Calculated properties

compound & space group & theory & result \\
\hline
cubic Sr$_{6}$ZrO$_{8}$ & Fm$\bar{3}$m & PBEsol & static dielectric constant 14.8 \\
rhombohedral strontium diiodide (SrI$_{2}$) & R$\bar{3}$m & GW (G0W0 from PBE) & calculated E$_{g}$^dir 5.806 eV \\
MgNi2AuN & P4/mmm & SG4 & average DOS within approximately ±0.2 eV of the Fermi level 0.712 states/eV per atom; arithmetic mean of the Voigt and Reuss shear moduli 60.92 GPa; Hill-averaged Young's modulus 163.5 GPa; stiffness matrix element C11 284.7 GPa; stiffness matrix element C12 182.7 GPa; stiffness matrix element C13 94.80 GPa \\
monoclinic calcium metaniobate (CaNb$_{2}$O$_{6}$) & C2/m & PET-OMat-S+D3(BJ) (machine-learned potential) & bulk modulus 97 GPa \\